How well do first-principles methods describe cubic Pr2O3?

Formation energy
- calculated, DFT-r2SCAN: -3.583 eV/atom
- expt.: -432.5 kcal/mol, or -3.751 eV/atom (formation enthalpy, cubic, 298 K)
- expt.: -1827.6 kJ/mol, or -3.7884 eV/atom (formation enthalpy, cubic, 298 K)
- expt.: -1827 kJ/mol, or -3.788 eV/atom (formation enthalpy, C-type (bcc), 298.15 K)

Density
- calculated, DFT-r2SCAN: 6.13 g/cm³
- expt.: 6.32 g/cm³ (cubic, theoretical density)
- expt.: 6.34 g/cm³ (bixbyite)